tetragonal BaZrN₂ [I-42d, no. 122]
functional: MACE-MPA-0+D3(BJ) (machine-learned potential)
C11: 168.5 GPa
C12: 56.96 GPa
C13: 64.19 GPa
C33: 69.26 GPa
C44: 15.07 GPa